Computed values

Au<sub>4</sub>ScSr<sub>2</sub>YZn<sub>4</sub> in C2/m by HSE06 => near-Fermi-level density of states (DOS, window half-width ≈ 0.4 eV) 0.576 states/eV per atom
NpS in Fm-3m, (001) biaxial strain, ε = +2.4% by HSE12s => calculated bandgap 0.00 eV
FeHfLiO<sub>6</sub>Zr in R3 by r2SCAN => largest single-site spin moment (m<sub>max</sub>) 4.062 Bohr magnetons
α-P<sub>2</sub>Zn<sub>3</sub>, P = 5 GPa by PBEsol (remark: doubtful: the gap is so narrow that the bands may be inverted) => electron effective mass m* 0.18 m_0